Calculated properties

YC in R-3m (in the YB lattice) was studied in HSE03, where its lowest q = 0 optical phonon frequency ν_opt (minus sign if imaginary) equals -452.5 1/cm.

V2Ni in Fmmm was studied in r²SCAN, where its lowest q = 0 optical phonon frequency ν_opt (minus sign if imaginary) equals 144.5 1/cm.

SbTe2 in C2/m was studied in PET-OMat-S (machine-learned potential), where its lowest q = 0 optical phonon frequency ν_opt (minus sign if imaginary) equals 43.67 1/cm.

Al3P2Sb in I-4m2 (in the Al3P2As lattice) was studied in PET-OMat-S (machine-learned potential), where its lowest q = 0 optical phonon frequency ν_opt (minus sign if imaginary) equals 62.52 1/cm.

MgZrN2 in R-3m was studied in r²SCAN, where its lowest q = 0 optical phonon frequency ν_opt (minus sign if imaginary) equals 164.8 1/cm, its average lattice thermal conductivity at 300 K equals 16.57 W/(m·K), its κ_lat ⊥ c at 300 K equals 19.01 W/(m·K), its κL along the c axis at 300 K equals 11.71 W/(m·K) and its isotropic average of the lattice thermal conductivity tensor at 300 K in the absence of isotopic disorder equals 17.15 W/(m·K).

Hg2ZnSeTe2 in Imm2 (at 1.5 GPa) was studied in Stillinger-Weber (force field), where its lowest q = 0 optical phonon frequency ν_opt (minus sign if imaginary) equals 46.88 1/cm.

anti-NiAs-type NbN was studied in HISS, where its lowest q = 0 optical phonon frequency ν_opt (minus sign if imaginary) equals 185.9 1/cm.

Ca2Sn2GeP in P4mm was studied in GGA-PBEsol, where its lowest q = 0 optical phonon frequency ν_opt (minus sign if imaginary) equals 41.71 1/cm.

RbSr3ZnPAs2 in Pmm2 was studied in GGA-PBEsol, where its lowest q = 0 optical phonon frequency ν_opt (minus sign if imaginary) equals -41.64 1/cm.

Within PET-OMAD-S (machine-learned potential), HfWTi2C4 in R3m (on the lattice of TaWTi2C4) is found to have a lowest q = 0 optical phonon frequency ν_opt (minus sign if imaginary) of 102.2 1/cm.

RbNa2SbO4 in I-42m was studied in r²SCAN, where its lowest q = 0 optical phonon frequency ν_opt (minus sign if imaginary) equals 102.0 1/cm, its ⟨ε∞⟩ equals 2.703, its zero-frequency electronic refractive index (directional average) equals 1.644 and its optical birefringence (extraordinary minus ordinary) equals 0.016.

Within PET-OMAD-S (machine-learned potential), RuRhPtAl3 in Amm2 (+3% biaxial strain parallel to (001), zero out-of-plane strain) is found to have a lowest q = 0 optical phonon frequency ν_opt (minus sign if imaginary) of 99.98 1/cm.

La2Au3Ga in Pmm2 (in the Sr2Au3Ga lattice) was studied in r²SCAN, where its lowest q = 0 optical phonon frequency ν_opt (minus sign if imaginary) equals 44.60 1/cm.

Within PET-OMAD-S (machine-learned potential), TiVW2 in F-43m is found to have a lowest q = 0 optical phonon frequency ν_opt (minus sign if imaginary) of 158.8 1/cm.

Bi4O7 in P-1 (+2% biaxial strain in the (001) plane, other dimensions held) was studied in r²SCAN, where its lowest q = 0 optical phonon frequency ν_opt (minus sign if imaginary) equals 37.07 1/cm, its ⟨ε∞⟩ equals 5.994 and its zero-frequency electronic refractive index (directional average) equals 2.448.

Within GGA-PBEsol, PtS in P42/mmc (-4.5% biaxial strain in the (100) plane, other dimensions held) is found to have a lowest q = 0 optical phonon frequency ν_opt (minus sign if imaginary) of 109.1 1/cm.

Within GGA-PBEsol, SnSi3 in P-6m2 is found to have a lowest q = 0 optical phonon frequency ν_opt (minus sign if imaginary) of 46.65 1/cm, an average lattice thermal conductivity at 300 K of 31.95 W/(m·K), a κ_lat ⊥ c at 300 K of 38.38 W/(m·K), a κL along the c axis at 300 K of 19.10 W/(m·K) and an isotropic average of the lattice thermal conductivity tensor at 300 K in the absence of isotopic disorder of 34.66 W/(m·K).

Within GGA-PBEsol, SnGeSi in C2/m (-2.4% biaxial strain parallel to (100), zero out-of-plane strain) is found to have a lowest q = 0 optical phonon frequency ν_opt (minus sign if imaginary) of 46.82 1/cm.

Within GGA-PBEsol, Ti2MoRu in P4/mmm is found to have a lowest q = 0 optical phonon frequency ν_opt (minus sign if imaginary) of 146.4 1/cm.

Within GGA-PBEsol, MoP2 in C2/m is found to have a lowest q = 0 optical phonon frequency ν_opt (minus sign if imaginary) of 186.1 1/cm, a λe-ph of 0.287 and an electron mean free path at 300 K of 7.642 nm.

Within GGA-PBEsol, MoCo in P4/mmm (on the lattice of MoIr) is found to have a lowest q = 0 optical phonon frequency ν_opt (minus sign if imaginary) of 116.9 1/cm.

CuInSn in P4/nmm was studied in PET-OMat-S (machine-learned potential), where its lowest q = 0 optical phonon frequency ν_opt (minus sign if imaginary) equals 53.18 1/cm.

Within r²SCAN, Pt3CuAl2 in P3m1 ((0001) biaxial strain, ε = +3.6%) is found to have a lowest q = 0 optical phonon frequency ν_opt (minus sign if imaginary) of 36.96 1/cm.

Within PET-OMAD-S (machine-learned potential), Sr2Ca2Cd2P2BiSb in Cm (in the Sr2Ca2Mg2P2BiSb lattice) is found to have a lowest q = 0 optical phonon frequency ν_opt (minus sign if imaginary) of 43.64 1/cm.